Simulation summary

DFT (PBEsol) run on polar orthorhombic (Pca21) ZrO2 with Co on 9.38% of the cation sites and compensating vacancies on 4.69% of the O sites, σ = 0, Zr29Co3O61 SQS (one configuration), monodomain, direction 1 = longest axis, direction 3 = +P defined from the fluorite structure (remark: not checked against measurements; the gap is narrow, which makes responses unsure) finished: elastic tensor component C11 = 313 GPa, elastic tensor component C22 = 333 GPa, elastic tensor component C33 = 337 GPa, elastic tensor component C23 = 133 GPa, elastic tensor component C13 = 118 GPa, elastic tensor component C12 = 139 GPa
ωB97M-V/C-PCM//B3LYP-D4 run on the aqueous cleavage of the Si-H bond of Si(GeH3)F2-H (a cluster model of SiGe) by HF2⁻, 3 further explicit waters, etchant at 1 mol/L, associative path (remark: this method missed its lab check; the change with temperature is unreliable) finished: decadic logarithm of the Eyring–Polanyi rate per bond in s⁻¹ at 80 °C with etchant at 1 mol dm⁻³ = 7.2
PBEsol on HSE06 geometries run on alpha-aluminum oxide, Al-site P, charge -3, spin 1/2, about C1 symmetry, nucleus: P with 2 O at 1.87 to 1.94 Å, part of the defect and with the most spin (remark: this charge is never the stable one) finished: integrated spin magnetization in the atom's Voronoi volume = 0.539 electrons
HSE06 hybrid DFT run on self-trapped holes (a peroxide at charge +2) in amorphous In-Ga-Zn oxide (In:Ga:Zn = 1:1:4), on atoms within a few Å of an O site at the top of the valence band, originally bonded to Zn at 1.93 Å, Zn at 1.98 Å, Zn at 2.00 Å, Zn at 2.04 Å, Fermi level at the conduction band minimum, against the perfect film (remark: a learned potential made the glass; not checked against measurements, and a related check on crystals missed; a single hole may be bound too weakly; one site in one model; a lower form of another sort isn't counted) finished: formation energy in charge state +1 = 2.17 eV
transition-state theory on r2SCAN-D4//PBE0-D3(BJ) run on the gas-phase reaction TiI4 + H2O → TiI3(OH) + HI (remark: not checked against measurements; the barrier from the reactants' complex may be much higher) finished: log10 of the pseudo-first-order rate coefficient (s⁻¹) at 200 °C under 100 Pa of the co-reactant = 0.0, log10 of the pseudo-first-order rate coefficient (s⁻¹) at 300 °C under 100 Pa of the co-reactant = 0.7, log10 of the pseudo-first-order rate coefficient (s⁻¹) at 400 °C under 100 Pa of the co-reactant = 1.2
r2SCAN meta-GGA run on amorphous indium gallium zinc oxide with an atomic ratio of In:Ga:Zn = 2:1:3, Ga atom (bonded to 4 O; 2.76 Å from the defect) at an O vacancy (charge +2; the missing O was bonded to 2 In, 1 Ga and 1 Zn; nearest metals In at 2.4 Å, In at 2.5 Å, Zn at 2.6 Å, Ga at 2.8 Å and Zn at 2.9 Å) (remark: not checked against measurements; a learned potential made the glass; without the cell's charged background, about 0.2 eV higher per unit of positive charge; with the core hole its sign may differ) finished: initial-state contribution to the Ga 1s binding energy shift from the average over Ga atoms in the defect-free film = -0.56 eV, Ga 1s binding energy shift without final-state effects, relative to the same atom in the absence of the defect = 0.19 eV
HSE06 hybrid DFT run on zinc-blende GaSb (space group F-43m), Cr on Ga's site, with the pure elements as reservoirs (remark: an unsure finite-size correction; a hybrid suits this metal reservoir poorly; not checked against measurements) finished: formation energy with the Fermi level at midgap = 1.33 eV, stable charge state q at midgap EF = -1 e, formation energy E_f of the defect with charge 0 for a Fermi level at the top of the valence band = 1.49 eV, formation energy E_f of the defect with charge -1 for a Fermi level at the top of the valence band = 1.77 eV, formation energy E_f of the defect with charge -2 for a Fermi level at the top of the valence band = 2.61 eV
r2SCAN meta-GGA run on low-density a-InGaZnO4 (ρ = 4.75 g/cm³), 9 non-hydroxyl O atoms (those within 4 Å of the defect) at interstitial H (charge -1; as a hydroxyl; nearest metals Zn at 2.5 Å, In at 2.8 Å, Ga at 2.9 Å, In at 2.9 Å and Ga at 3.5 Å) (remark: not checked against measurements; a learned potential made the glass; it may ionize in a larger cell; metals trap two of the electrons, and in HSE06 such forms are almost never as stable as charge +1; includes a lasting rearrangement of the glass; without the cell's charged background, about 0.2 eV higher per unit of positive charge) finished: mean initial-state chemical shift in O 1s binding energy with respect to the same sites in the defect-free host = 0.01 eV